Computed values

SiCoGe (Pnma) (+2% uniaxial strain along [010], other dimensions held) was studied in DFT (r2SCAN), where its electronic density of states near the Fermi level (within about 0.4 eV) equals 0.588 states/eV per atom, its strain energy per atom equals 4.018 meV atom⁻¹ and its longitudinal stress in uniaxial tension (+) or compression (−) equals 4.479 GPa.

Within DFT-PBEsol, Ca2AlGaN2 (I-4m2) (remark: doubtful) is found to have an electronic density of states near the Fermi level (within about 0.4 eV) of 0.166 states/eV per atom.

Cu₉In₂Ge (copper indium germanide) (P4/mmm, #123) (+2% biaxial strain in the (110) plane, other dimensions held) was studied in BEEF-vdW, where its electronic density of states near the Fermi level (within about 0.4 eV) equals 0.338 states/eV per atom, its strain energy per atom equals 7.414 meV atom⁻¹ and its avg. in-plane stress (+ = tension) equals 4.099 GPa.

PrAg₇O₁₂ (praseodymium silver oxide) (Im-3, #204) (+2.25% uniaxial strain along [110]) was studied in MS-PBEl, where its electronic density of states near the Fermi level (within about 0.4 eV) equals 0.304 states/eV per atom.

Within hybrid DFT (HSE06), BiCu₂Ni₆SbSn₄ (P1, #1) (on the lattice of Ni6Au2Sn4BiSb) is found to have an electronic density of states near the Fermi level (within about 0.4 eV) of 0.331 states/eV per atom.

Within DFT (LDA), Pd₂As (palladium arsenide) (Cmc2₁, #36) (-3.6% biaxial strain in the (001) plane) is found to have an electronic density of states near the Fermi level (within about 0.4 eV) of 0.391 states/eV per atom.

Co₆GaAl₅ intermetallic (Cmmm, #65) (+1% biaxial strain in the (001) plane) was studied in HISS, where its electronic density of states near the Fermi level (within about 0.4 eV) equals 0.245 states/eV per atom.

Within PBEsol+SOC, CeFe₂Zn₃ intermetallic (P6/mmm, #191) (remark: doubtful) is found to have an electronic density of states near the Fermi level (within about 0.4 eV) of 1.558 states/eV per atom, a largest local spin magnetic moment μ_spin of 2.061 μB and a largest single-atom μ_orb (magnitude) of 0.274 μB.

Within BLYP, MoO₂ (molybdenum oxide) (Pa-3, #205) is found to have an electronic density of states near the Fermi level (within about 0.4 eV) of 0.470 states/eV per atom, a spin polarization near the Fermi level of 25.57 % and a largest local spin magnetic moment μ_spin of 1.668 μB.

Within DFT-PBEsol, TaNb₆WC₄ (tantalum niobium tungsten carbide) (P3m1, #156) (at 8 GPa) is found to have an electronic density of states near the Fermi level (within about 0.4 eV) of 0.443 states/eV per atom.

Fe₂Co₉Pd intermetallic (P3m1, #156) was studied in DFT-PBEsol (remark: doubtful), where its electronic density of states near the Fermi level (within about 0.4 eV) equals 1.098 states/eV per atom and its spin polarization near the Fermi level equals -40.79 %.

Within HSE12, MgCdY₆Si₄ (magnesium cadmium yttrium silicide) (P4/mmm, #123) is found to have an electronic density of states near the Fermi level (within about 0.4 eV) of 0.568 states/eV per atom.